Computed values

When Ru$_{2}$CoNi (P$\bar{6}$m2) is calculated with PBEsol+DMFT, the largest lasting moment of a d shell in the paramagnet is 0.430 μB, the largest instantaneous moment of a d shell is 1.581 μB and the mass enhancement of the quasiparticles is 1.534.
We ran r2SCAN-L on Ca$_{4}$Sb$_{2}$N (I4/mmm) (remark: doubtful: it includes the strain energy of another functional's geometry) and found that its formation energy is -1.1 eV/atom.
When a (101) slab of Ag$_{9}$Cu (P4/mmm) (11.3 Å thick layer) is calculated with CHGNet 0.3.0 (machine-learned potential), the surface energy is 0.7 J/m2.
We ran r2SCAN on the (100) surface of Sc5PSe4 (I4/m) (12.8 Å film) and found that its surface energy is 0.9 J/m2.
We ran r2SCAN+rVV10 on a H$_{\mathrm{i}}^{×}$ center in TiCoNi$_{2}$Al$_{4}$ (P4/mmm) (supercell of 32 atoms) and found that its density of states within about 0.4 eV of the Fermi level is 0.510 states/eV per atom.
We ran PBEsol on a neutral Si vacancy (next to 4 Si and 8 Ti) in ZrTi3V2Si6 (Pm) (24-atom cell) and found that its density of states within about 0.4 eV of the Fermi level is 0.721 states/eV per atom.
When a Ga$_{\mathrm{In}}^{×}$ center (site 1 of 5) in In$_{5}$Ga$_{3}$Te$_{4}$Se$_{4}$ (Cm) (48 atoms per supercell, pure elements as reference) is calculated with r2SCAN+D3(BJ), the formation energy is 0.3 eV.
When Mg$_{5}$AgIn$_{4}$ (P4/mmm) is calculated with LDA, the density of states within about 0.2 eV of the Fermi level is 0.382 states/eV per atom.
We ran PBEsol+DMFT on a vanadium atom occupying a manganese lattice site in B2 MnPd (Pm$\bar{3}$m) (1 out of 16) (remark: not the ground state) and found that its largest lasting moment of a d shell in the paramagnet is 4.007 μB and its largest instantaneous moment of a d shell is 4.081 μB.
When Ir substituting for Ru in Ba2LaRuO6 (P-1) (1 in 4) is calculated with HISS (remark: not the ground state; doubtful), the calculated widest gap near the Fermi level is 2.140 eV.
When a sheet of CuC4N2H4Cl2 (C2/m) (2 layers) is calculated with BEEF-vdW, the calculated band gap is 0.6 eV.
When a neutral Mn vacancy (site 1 of 2) in Mn2Fe9Co5 (P4/mmm) (32-atom cell, from the pure elements) is calculated with r2SCAN, the formation energy is 1.6 eV.
We ran HSEsol on a sheet of Zr$_{3}$S$_{3}$Se$_{2}$Te (Cm) (1-layer slab) and found that its calculated band gap is 0.6 eV.
We ran r2SCAN+SOC on a (010) slab of In$_{3}$Al$_{2}$P$_{5}$ (C2/m) (5.6 Å thick layer) and found that its work function is 4.6 eV.
When Sn substituting for Zr in Ruddlesden-Popper Ba2ZrO4 (I4/mmm) (1 in 5) is calculated with MACE-MPA-0+D3(BJ) (machine-learned potential), the substitution energy is 4.6 eV.
We ran HSE06 on a (001) slab of Bi$_{2}$SO$_{6}$ (C2/c) (15.6 Å thick layer) and found that its ionization potential is 6.6 eV.